Computed values

Q: What does EAM (force field) give for monoclinic Ag3Pt2Cu3 in C2/m, no. 12?
A: The G_H is 48.48 GPa, the polycrystalline Young's modulus (Hill) is 130.6 GPa, the highest Gamma-point phonon wavenumber of the calculated cell is 233.7 cm^-1, the mixing energy relative to Pt5Cu3 and Ag5Cu3 in the R-3m structure is 173.3 meV atom⁻¹, the polycrystalline Poisson's ratio ν (Hill average) is 0.347 and the longitudinal acoustic velocity (polycrystalline average) is 3.978 km/s.

Q: What does HSE06 give for the (110) surface of Ba4P2O in Cmce (13.0 Å film)?
A: The calculated band gap is 1.4 eV.

Q: What does PBEsol give for silver on the magnesium site (Ag_Mg) in trigonal SrMgAl4 in P-3m1, no. 164 (sublattice concentration 1/9) (remark: doubtful)?
A: The mean density of states in a window of roughly ±0.4 eV centred on E_F is 0.492 states/eV per atom.

Q: What does LDA give for arsenic on the silicon site (As_Si) in tetragonal Sc3Si2 in P4/mbm, no. 127 (sublattice concentration 1/12)?
A: The mean density of states in a window of roughly ±0.4 eV centred on E_F is 0.914 states/eV per atom.